crystal & space group & case & method & remark & result \\
\hline
CuRbO & I4/mmm, tetragonal & strontium at the rubidium position, 1 in 12 & r²SCAN & - & a 9.417 Å; lattice parameter c 5.797 Å; average of the 4 shortest interatomic distances from the doping site 2.507 Å; change in average atomic volume -1.663 % \\
AgTlSn$_2$Cl$_6$ & P1, triclinic & - & GGA-PBEsol & - & a 6.707 Å; lattice constant b 7.373 Å; lattice parameter c 7.502 Å \\
Rb2CaBr4 & C2/m & - & HSE06 & - & a 14.34 Å; lattice constant b 4.407 Å; lattice parameter c 9.196 Å \\
Ga$_4$FeSr & Pmma, orthorhombic & - & r²SCAN & - & a 7.768 Å; lattice constant b 3.973 Å; lattice parameter c 7.407 Å \\
PdCoRh$_2$Sc$_4$ & C2/m, monoclinic & - & r²SCAN & - & a 7.875 Å; lattice constant b 4.540 Å; lattice parameter c 7.866 Å; crystallographic density D$_x$ 6.906 g/cc; mean nearest-neighbour (NN) spacing 2.723 Å; mean nearest-neighbour (NN) distance of palladium for a coordination number of 14 2.986 Å \\
niobium oxide triiodide & C2, monoclinic & vanadium at the niobium position, 1 in 6 & r²SCAN+rVV10 & - & a 14.55 Å; lattice constant b 3.918 Å; lattice parameter c 12.55 Å; average of the 2 shortest interatomic distances from the doping site 1.886 Å; change in average atomic volume -1.239 % \\
PdMn$_2$N & C2/m, monoclinic & - & GGA-PBEsol & - & a 4.847 Å; lattice constant b 2.804 Å; lattice parameter c 6.676 Å \\
In5GaNAs5 & P1 & Cd substituting for In (site 5 of 5), 1 in 10 & r²SCAN & - & a 4.068 Å; lattice constant b 7.172 Å; lattice parameter c 11.06 Å; average of the 4 shortest interatomic distances from the doping site 2.586 Å; change in average atomic volume -0.493 % \\
ScUS$_3$ & Cmcm, orthorhombic & antimony at the sulfur position (site 1 of 2), 8.33% Sb & GGA-PBEsol & - & a 3.676 Å; lattice constant b 12.09 Å; lattice parameter c 9.133 Å; average of the 4 shortest interatomic distances from the doping site 2.891 Å; change in average atomic volume 3.280 % \\
BiCuO$_2$ & P$\bar{1}$, triclinic & nickel at the copper position (site 2 of 2), 1 in 6 & r²SCAN & - & a 3.596 Å; lattice constant b 5.962 Å; lattice parameter c 6.805 Å; average of the 2 shortest interatomic distances from the doping site 1.767 Å; change in average atomic volume -0.324 % \\
AlTi$_2$C MAX phase & - & platinum at the titanium position, 6.25% Pt & r²SCAN & - & a 3.041 Å; lattice parameter c 13.69 Å; average of the 3 shortest interatomic distances from the doping site 2.257 Å; change in average atomic volume -1.105 % \\
Cu$_3$P$_2$O$_8$ & R3, rhombohedral & arsenic at the phosphorus position (site 1 of 2), 1 in 4 & r²SCAN & not the ground state & a 7.620 Å; lattice parameter c 9.334 Å; average of the 4 shortest interatomic distances from the doping site 1.700 Å; change in average atomic volume 1.680 % \\